First-principles data

r²SCAN predicts that SbO₂ (011̄2) in R3m has a surface energy of 0.44 J/m².
r2SCAN+rVV10 predicts that PoTeSe (105) in Pmn2₁ (remark: may be polar) has a surface energy of 0.34 J/m².
r²SCAN gives Ga₂FeGe (110) in P4₂nm (NSP calculation) a surface energy of 1.24 J/m².
r²SCAN predicts that the (001) surface of WRh in Pmma has a surface energy of 2.38 J/m².
r²SCAN predicts that Zr₃O (101̄0) in R3̄c has a surface energy of 1.94 J/m².
r²SCAN gives Zn₂SiO₄ (010) in Imma a surface energy of 1.10 J/m².
r2SCAN+rVV10 gives Cs₄K₄CrO₅N₉F (11̄0) in P1 (NSP calculation) (remark: perhaps lowered by a distortion) a surface energy of 0.36 J/m².
r²SCAN gives RuFe₃Y₂ (022̄1) in R3̄m a surface energy of 1.62 J/m².